{"compound": "Cd2SnGeP4", "space_group": "I-4", "method": "G0W0 with spin-orbit coupling", "calculated VBM–CBM gap [eV]": 1.36}